Calculated properties

formula; case; functional; remark; stable charge across the gap of amorphous InGaZnO4 [e]
interstitial hydrogen near the interface between amorphous SiO2 and the underlying amorphous InGaZnO4; distance to interface 2 = 4.0 Å, in a-InGaZnO4, CN(O) = 1 at q = +1, CN(Ga) = 1 at q = -1; HISS; "one site in one model; shallow levels aren't counted; its depth differs with its charge"; 1
tin substituting for gallium together with added fluorine near the amorphous Al2O3/amorphous InGaZnO4 interface; 2.5 Å from interface 1 on the amorphous InGaZnO4 side; hybrid DFT (HSE06); "one site in one model; shallow levels aren't counted; includes a wider rearrangement of the stack"; 0.00